Simulation summary

| formula | system | method | remark | result |
|---|---|---|---|---|
| SiOH(ads) on Ru(0001) | - | rev-vdW-DF2 | - | shortest bond from adsorbate Si to surface Ru 2.35 Å; O-H bond length within the adsorbate 0.97 Å; O-Si bond length within the adsorbate 1.64 Å |
| hydroxylated (-111) face of monoclinic-phase HfO$_{2}$ bearing 2.3 terminal and 2.3 bridging OH groups per square nanometer | surface Hf atom (bonded to 6 O, and to O of the adsorbate; 1.6 Å below the adsorbate-free surface's top heavy atom; one of 2 alike) beside the adsorbed product of the step O-H* + MoO2Cl2 → O-MoO2Cl* + HCl, adsorbed at an areal density of 0.76/nm² | HSE06 ΔSCF on r2SCAN+rVV10 geometries | its lab check passed, but had no case like this; its calibration, in a metal, may not carry over; the product may have lower forms; less sure for a transition metal in a compound | core-level Hf 4f7/2 binding energy (from the vacuum level of the adsorbate-free surface, calibrated to one measured line) 21.48 eV |